Compound; Case; Theory; Remark; Valence band edge E_v at the zone centre relative to the vacuum above the top surface [eV]; Layer-projected weight of the valence band maximum (VBM) on layer 1 from the bottom [%]; Layer-projected weight of the valence band maximum (VBM) on layer 2 from the bottom [%]; E_CBM(K) − E_vac (top side) [eV]; CBM weight on layer 1 from the bottom [%]; CBM weight on layer 2 from the bottom [%]
a bilayer of MoSiGeN4 (N-Ge-N-Mo-N-Si-N from the bottom) on WSi2N4 in AbBcBbA CaAbAaC stacking; sites lettered from the bottom, anions in capitals, strained to a common lattice; rev-vdW-DF2 with spin-orbit coupling; not checked against measurements; -4.811; 98; 2; -3.957; 0.00; 100